Computed values

With PET-OMat-S (machine-learned potential), we obtain for Zr4Pd4Li3Ag in Imm2 a formation energy of -0.37 eV per atom.
With GAM, we obtain for ZrPd2Sn in P63/mmc a density of states within about 0.2 eV of the Fermi energy of 0.695 states/eV per atom.
With PBEsol, we obtain for MgLa in P4/nmm a density of states within about 0.2 eV of the Fermi energy of 1.178 states/eV per atom, a directionally averaged bare plasma frequency of 4.943 eV, a bare in-plane plasma frequency ω_p,ab of 5.052 eV, a ħω_p,c of 4.718 eV, an orientationally averaged ρλ figure of merit of 10.80 10⁻¹⁶ Ω m² and a product of resistivity and electron mean free path in the ab plane of 10.06 10⁻¹⁶ Ω m².
Calculations on Y3As2Bi in P-3m1 with r2SCAN yield a mean atomic volume of 26.8 Å^3/atom.
Calculations on Li2CdGeSe2S2 in P1 with MACE-MPA-0 (machine-learned potential) yield a min. optical phonon freq. at Γ (imag. as negative) of 64.81 cm-1.
Calculations on HfNb2Au in P4/mmm with HISS yield a mean atomic volume of 18.8 Å^3/atom.
Calculations on NbS2 in R-3m ((0001) in-plane biaxial strain of -1.5%) with r2SCAN+D3(BJ) yield a density of states within about 0.2 eV of the Fermi energy of 0.556 states/eV per atom, a ⟨v_F⟩ of 4.664 10⁵ m/s, an E_strained − E_unstrained of 5.353 meV/atom and a half-trace of the in-plane stress tensor (compression negative) of -2.985 GPa.
With Stillinger-Weber (force field), we obtain for ordered Hg0.5Zn0.5S0.5Se0.5 in R3m a mean atomic volume of 24.0 Å^3/atom.